Computed values

Within r²SCAN, Bi₂AgNa₃O₆ in C2 is found to have a calculated least direct gap of 1.45 eV.